Calculated properties

| compound | space group | system | functional | remark | result |
|---|---|---|---|---|---|
| gas-phase dissociative electron attachment e⁻ + FeCpMe(CO)2 → FeCp(CO)2 + CH3⁻ | - | - | PBE0-D3(BJ)//ωB97X-D3(BJ) | not checked against measurements | thermochemical threshold energy at 0 K 1.76 eV |
| Ta | Im-3m | Hf on Ta's site at the 1/2⟨111⟩ screw dislocation, Burgers vector 1/2⟨111⟩, line along ⟨111⟩, one defect per 8.5 Å of line | RPBE on PBEsol geometries | the same calculation in r2SCAN missed its lab check | binding energy to the dislocation (positive if they attract) 0.16 eV |